SiO2 (C2/m)
functional: r2SCAN+rVV10
self-trapping energy for holes: 0.44 eV
position of the hole polaron level relative to the valence band edge: 1.79 eV

trigonal BiAlTeO6 (P312)
functional: r2SCAN
density ρ: 6.81 g/cc
energy relative to competing phases: -12 meV per atom
E_coh: 4.63 eV atom⁻¹

(110)-oriented orthorhombic ZrIr surface (Cmcm)
functional: r2SCAN
surface formation energy: 2.01 J/m2

Rh3SbTe2 (Cmcm)
functional: r2SCAN+rVV10
density ρ: 9.73 g/cc
energy relative to competing phases: 38 meV per atom
E_coh: 4.62 eV atom⁻¹
N(EF): 0.46 per eV per atom

Bi6Al5IrTe6O36 (P321)
functional: evGW0
calculated E_gap: 3.50 eV

tetragonal CsYIr4Ge2Si2 (P4/mmm)
functional: r2SCAN
calculated E_gap: 0.00 eV

CsSr2LaMg8Al8N16 (I4/m), (310) surface, another cut
functional: r2SCAN
remark: may be polar
surface formation energy: 1.35 J/m2

Li4Ru6Ga2Al5 (I4/mmm)
functional: r2SCAN+rVV10
magnetization M: 0.00 Bohr magnetons per atom

monoclinic copper(II) metavanadate (CuV2O6) (P21/c)
functional: r2SCAN, Reuss's bound at 300 K
r2SCAN Reuss-averaged bulk modulus at 300 K: 25.5 GPa

CsTa18Nb4S4 (P4/mmm)
functional: r2SCAN
density ρ: 12.24 g/cc
energy relative to competing phases: 54 meV per atom
E_coh: 7.07 eV atom⁻¹
N(EF): 0.88 per eV per atom

monoclinic Pb2Hf2Ge11O30 (C2/m)
functional: r2SCAN+rVV10
cell volume per atom: 10.2 Å³ per atom

orthorhombic barium bismuth titanate (BaBi4Ti4O15) (Cmc21)
functional: r2SCAN+U
density ρ: 7.44 g/cc
energy relative to competing phases: 13 meV per atom
measured: BaBi4Ti4O15 (bismuth layer structure): density 7.473 g/cm³ (theoretical (X-ray) density)

(10-14)-oriented calcite-type gallium orthoborate surface (R-3c), on: cation
functional: r2SCAN
adsorption energy E_ads of H2O on a surface metal or metalloid cation: -1.25 eV
adsorption energy E_ads of NH3 on a surface metal or metalloid cation: -1.51 eV
cation-site adsorption energy of H2O relative to that of NH3: 0.27 eV

Mg2CdS3 (P3m1)
functional: r2SCAN
density ρ: 3.85 g/cc
energy relative to competing phases: 46 meV per atom
E_coh: 3.56 eV atom⁻¹

cubic Bi3Rh3O11 (Pn-3)
functional: r2SCAN
density ρ: 9.13 g/cc
energy relative to competing phases: -13 meV per atom
E_coh: 4.31 eV atom⁻¹
N(EF): 0.18 per eV per atom

orthorhombic HfGeSi (Cmcm)
functional: PBEsol
density ρ: 9.28 g/cc
energy relative to competing phases: 10 meV per atom
N(EF): 0.23 per eV per atom

orthorhombic Y6Co2Zn (Immm)
functional: r2SCAN
remark: the magnetic order is undecided
magnetization M: 0.00 Bohr magnetons per atom

orthorhombic FeIn2CrO6 (Ibca)
functional: HSE06
magnetization M: 0.00 Bohr magnetons per atom

SnNbO4 (Cm)
functional: r2SCAN
bulk modulus B0: 157 GPa

tetragonal mercuric molybdate (HgMoO4) (I41/a)
functional: r2SCAN+U
density ρ: 7.68 g/cc
energy relative to competing phases: 37 meV per atom

orthorhombic Sr4InAs3Te (Pbam)
functional: r2SCAN+rVV10
density ρ: 4.74 g/cc
energy relative to competing phases: 55 meV per atom
E_coh: 3.79 eV atom⁻¹

orthorhombic Ca3Al2Ge2 (Immm)
functional: r2SCAN
density ρ: 3.05 g/cc
E_coh: 3.64 eV atom⁻¹
N(EF): 0.246 per eV per atom

triclinic Ba8Sr8Ca7GdBiMo7O48 (P1)
functional: r2SCAN
ΔEf: -2.88 eV atom⁻¹

kesterite CZGS
functional: r2SCAN
density ρ: 4.41 g/cc
energy relative to competing phases: -6 meV per atom
E_coh: 3.69 eV atom⁻¹
measured: Cu2ZnGeS4 (orthorhombic, Pmn21): density 4.37 g/cm³